Q: What does ωB97M-V//ωB97X-D3(BJ) give for the CH2⁺ + CH2F + 2e⁻ fragmentation channel of gas-phase CH2FCH2 under electron impact (parent molecule: 2-fluoroethyl radical) (remark: not checked against measurements)?
A: The Eth (thermochemical, 0 K) is 14.58 eV.

Q: What does PBEsol give for Ir_2/Si(100)-(2×1) with each dimer capped by one OH and one H, all OH groups lying along one side of the row (most stable isomer identified, with any surface reaction) (remark: the same calculation in r2SCAN+rVV10 missed its lab check; an atom lies within the surface; it reacts with the surface, and a lower structure may well be missing)?
A: The cluster binding energy per atom vs. separated adatoms on the surface (positive = bound) is 0.14 eV, the formation energy per atom with respect to bulk metal is 0.96 eV and the binding energy per atom relative to free atoms (positive = bound) is 7.41 eV.

Q: What does scalar-relativistic r2SCAN give for an isolated Al⁰–Sb⁰ atom pair (lowest state found, positive when the dipole vector (− to +) points toward Sb)?
A: The dipole moment at R = 0.6 Å is 0.30 D, the dipole moment at R = 0.7 Å is -0.06 D, the dipole moment at R = 0.8 Å is 0.01 D, the dipole moment at R = 0.9 Å is -0.25 D, the dipole moment at R = 1 Å is -0.51 D and the dipole moment at R = 1.1 Å is -0.70 D.

Task: estimate the r2SCAN result for a-Al2O3/a-InGa3Zn2O8 interface with a nearby oxygen vacancy (2.3 Å into the amorphous InGa3Zn2O8 from interface 2, total charge +1, reaction: H in the O vacancy → the vacancy + H on a nearby anion) (remark: one path at one site in one model; the products have a lower arrangement; only H's modes are counted; not checked against measurements).
Answer: ΔE_ZPE‡ (forward, H) -0.080 eV, zero-point correction to the forward migration or reaction barrier for ²H -0.056 eV, zero-point contribution to the barrier of the back reaction with hydrogen -0.206 eV, zero-point vibrational energy correction to the reverse activation barrier, deuterium isotope -0.146 eV, ZPE correction to the reaction energy (H) 0.126 eV and change in reaction energy due to zero-point energy, deuterated 0.089 eV